At the DFT (LDA) level, LaIrNi (space group Imma) shows an average volume per atom of 16.8 Å³ per atom.